Calculated properties

an independent-particle absorption spectrum (r2SCAN, shifted to HSE06's gap) predicts that triclinic Li2I2O8 in P1, No. 1 (gap: HSE06, wavelength: 589, thickness: 500) has a theoretical optical absorption edge minus bandgap of 0.05 eV, a spread in the absorption edge across light polarizations of 0.02 eV, an α(589 nm) of 0.00 per μm, a photovoltaic efficiency limit for an absorber thickness of 500 nm of 0.1 % and an Abbe number Vd of 27.2.